Calculations on Co(CO)3(NO) adsorbed on α-cristobalite SiO2(101) with 4.9 single silanols per nm² (coverage 0.61 per nm², intact) with rev-vdW-DF2//r2SCAN+rVV10 (remark: the same calculation in r2SCAN+rVV10 missed its lab check) yield an adsorption energy (negative if bound) of -0.40 eV.
Calculations on H2O adsorbed on bare anatase TiO2(101) (coverage 0.86 per nm², intact) with RPA@PBEsol//r2SCAN+rVV10 yield an adsorption energy (negative if bound) of -0.85 eV.
With RPBE//rev-vdW-DF2, we obtain for MoO$_2$I adsorbed on the Mo (110) facet (remark: the same calculation in rev-vdW-DF2 missed its lab check; a bond is so stretched that an adsorbate may be little more than its pieces; some starts fell apart, so it may be short-lived) an adsorption energy (negative if bound) of -4.38 eV and a formation energy (against Mo(s), HI(g), H2O(g) and H2(g)) of -3.12 eV.
With RPBE-D3//r2SCAN+rVV10, we obtain for MoO$_2$Cl$_2$ adsorbed on Si(110)-(1×1)-H with monolayer H termination of the top Si atoms (associative (non-dissociative) adsorption at 0.80 nm⁻²) (remark: not checked against measurements; at best metastable, as a reacted form is lower in r2SCAN+rVV10) an adsorption energy (negative if bound) of -0.37 eV.
With HSE06-D3//r2SCAN+rVV10, we obtain for butanal adsorbed on β-Si3N4(0001) with 6.0 F and 6.0 NH per nm² (associative (non-dissociative) adsorption at 0.67 nm⁻²) (remark: not checked against measurements) an adsorption energy (negative if bound) of -0.62 eV.
With optB88-vdW//rev-vdW-DF2, we obtain for CH$_3$CH$_2$OH adsorbed on the Ru(0001) surface with 1.9 preadsorbed Cp ligands per nm² (A = 1.59 nm²) (remark: the same calculation in rev-vdW-DF2 missed its lab check on clean surfaces) an adsorption energy (negative if bound) of -0.75 eV.
Calculations on Zr(NEtMe)4 adsorbed on fluorinated β-Ga2O3(010), with 2.9 terminal F and 8.7 bridging F per nm² (coverage 0.49 per nm², intact) with rev-vdW-DF2//r2SCAN+rVV10 (remark: not checked against measurements; the surface is metastable, as it has a lower form; a bond of the surface opens) yield an adsorption energy (negative if bound) of -3.02 eV.
With RPBE-D3//r2SCAN+rVV10, we obtain for HCl adsorbed on bare α-Al2O3(1-102) (coverage 0.82 per nm², intact) (remark: not checked against measurements; at best metastable, as a reacted form is lower in r2SCAN+rVV10) an adsorption energy (negative if bound) of -0.43 eV.
Calculations on Sn(NMe2)4 adsorbed on fluorinated monoclinic ZrO2(-111), with 18.0 F per nm² (coverage 0.75 per nm², intact) with HSE06-D3//r2SCAN+rVV10 (remark: not checked against measurements; the surface is metastable, as it has a lower form; a bond of the surface opens) yield an adsorption energy (negative if bound) of -2.35 eV.
With r2SCAN+rVV10, we obtain for (3-aminopropyl)triethoxysilane adsorbed on bare α-MoO3(010) (associative (non-dissociative) adsorption at 0.77 nm⁻²) (remark: not checked against measurements) an adsorption energy (negative if bound) of -0.90 eV.
With optB88-vdW//rev-vdW-DF2, we obtain for SiH$_2$I$_2$ on (010)-oriented NiSi with a mixed Ni/Si terminating layer (crystal axes chosen so that b < a < c) (remark: the same calculation in rev-vdW-DF2 missed its lab check; some starts fell apart, so it may be short-lived) an adsorption energy (negative if bound) of -1.18 eV and a formation energy (against HI(g), SiH4(g) and H2(g)) of -2.55 eV.
With optB88-vdW//rev-vdW-DF2, we obtain for CH$_3$CH(CH$_3$)OH adsorbed on the Ni (111) facet (remark: the same calculation in rev-vdW-DF2 missed its lab check) an adsorption energy (negative if bound) of -0.81 eV and a formation energy (against CH4(g), H2O(g) and H2(g)) of 1.31 eV.
Calculations on Rh(acac)(cod) adsorbed on Rh(111) (acac: acetylacetonate, cod: 1,5-cyclooctadiene) with optB88-vdW//rev-vdW-DF2 (remark: the same calculation in rev-vdW-DF2 missed its lab check) yield an adsorption energy (negative if bound) of -2.74 eV and a formation energy (against Rh(s), CH4(g), H2O(g) and H2(g)) of 10.59 eV.
Calculations on C$_2$H$_6$ adsorbed on the clean m-HfO$_2$($\bar{1}$11) surface (associative (non-dissociative) adsorption at 0.76 nm⁻²) with HSE06-D3//r2SCAN+rVV10 yield an adsorption energy (negative if bound) of -0.45 eV.
With rev-vdW-DF2, we obtain for Ti(NMe2)4 adsorbed on bare W(110) (associative (non-dissociative) adsorption at 0.88 nm⁻²) (remark: the same calculation in r2SCAN+rVV10 missed its lab check; at best metastable, as a reacted form is lower in r2SCAN+rVV10) an adsorption energy (negative if bound) of -3.33 eV.
With rev-vdW-DF2, we obtain for SiF$_4$ adsorbate on NbSi$_2$(10$\bar{1}$2), Si-terminated (remark: this method missed its lab check) an adsorption energy (negative if bound) of -0.22 eV and a formation energy (against HF(g), SiH4(g) and H2(g)) of -5.38 eV.